DFT results

PBEsol+DMFT gives MnNi$_3$Pt$_2$ (No. 47) (under 12 GPa) a largest lasting magnetic moment of any d shell in the paramagnetic regime of 3.210 μB and a largest instantaneous d-shell magnetic moment of 3.453 μB.

PBEsol predicts that A15 PtV$_3$ (-1% isotropic strain within the (001) plane) has a density of electronic states g(E) within roughly 0.2 eV on either side of the Fermi level of 1.392 states/eV per atom, an elastic strain energy of 4.195 meV atom⁻¹ and a mean biaxial stress (tension positive) of -5.011 GPa.

vdW-DF3-opt2 predicts that C$_2$H$_6$Se$_6$ (No. 14) (remark: doubtful) has a hole conductivity effective mass (directional harmonic mean) of 3.767 m0.

GW (G0W0@HSE06) gives indium telluride chloride (No. 12) (remark: doubtful: the cells may differ in a second way, such as a distortion that only some of them made, so their differences needn't come from the stated change) a computed E$_g$ (direct) of 2.821 eV.

PBEsol gives CaIn2 (P63/mmc) (+1.5% biaxial strain in the (11-20) plane) a V/N of 26.7 Å³ per atom.

r2SCAN predicts that MgCdCu4P4 (C2/m) has a V/N of 16.0 Å³ per atom.

r2SCAN gives C1 Er2 F2 (#164) a computed electronic band gap of 0.00 eV.

r2SCAN gives AgCdInMgS$_4$ (No. 8) (shear strain of +3.6% between the [001] and [010] directions) a mean nearest-neighbor separation of 2.458 Å, a shortest Mg–X distance (X in the first shell) of 2.402 Å and a maximum first-shell Mg–neighbour separation r$_{max}$ of 2.514 Å.

r2SCAN+D3(BJ) gives C$_4$H$_5$BrClN$_3$ (No. 2) (under 1 GPa) (remark: doubtful) an average electron effective mass of 3.84 m0.

PBEsol gives AsCrZr (No. 62) (cell parameters taken from ZrCrP) a compression modulus of 233 GPa.

r2SCAN predicts that Al$_2$As$_3$B$_4$PSb$_2$ (No. 8) (uniaxial strain ε = +1.5% along [010]) has an average electron effective mass of 0.16 m0.

r2SCAN predicts that N$_4$Ti$_3$V (No. 65) has a ΔH$_f$ of -1.78 eV atom⁻¹.